{"compound": "quartz (SiO2)", "space_group": "P3_221", "method": "BKS (force field)", "relative energy vs. the P43212 polymorph [meV/atom]": -56.81}
{"compound": "4H-Ge", "method": "Tersoff (force field)", "relative energy vs. the P43212 polymorph [meV/atom]": -484.7}